Computed values

nitrogen incorporated in place of oxygen in an amorphous In-Ga-O network (In-to-Ga ratio of 3 to 1), at an O site originally bonded to Ga at 1.84 Å, Ga at 1.88 Å, In at 2.18 Å by r2SCAN (remark: a learned potential made the glass; not checked against measurements, and a related check on crystals missed; a single hole may be bound too weakly; one site in one model) → effective electron correlation energy (U) -0.13 eV